Compound & Space group & Method & Shear modulus of elasticity [GPa] & Modulus of elasticity [GPa] \\
\hline
Er3Fe5O12 & Ia-3d & r2SCAN meta-GGA & 77 & 201 \\
Y2ZrN3 & P-3m1 & r2SCAN meta-GGA & 147 & 354 \\
MnVO4 & Cmcm & r2SCAN+U+rVV10 & 41 & 110 \\
Sc2GeO5 & C2/c & r2SCAN+rVV10 & 58 & 152 \\